BaSbO3 in R-3 by r2SCAN+rVV10 => mean longitudinal optical phonon energy ħω_LO 56 meV, ε$_{static}$ (polaron model input) 45.0